Calculated properties

Formula & Space group & Theory & Formation energy [eV per atom] \\
\hline
Mn5Ni8Sn3 & R-3m & DFT (r2SCAN) & -0.2 \\
Cu11In9 & P2/m & DFT (r2SCAN) & 0.0 \\
Be1 Hg3 Te4 & I$\bar{4}$2m & r²SCAN+rVV10 & -0.2 \\
Ge1 S1 Se1 & P2$_1$/c & r²SCAN+D4 & -0.3 \\
B10 Rh14 Sr5 & Fmmm & DFT (r2SCAN) & -0.6 \\
Ga2 Ge1 Mn2 & C2/m & DFT (r2SCAN) & -0.1 \\
In1 La2 Pt2 & P4/mbm & DFT (r2SCAN) & -1.2 \\
YBi3O6 & Pa-3 & DFT (r2SCAN) & -1.9 \\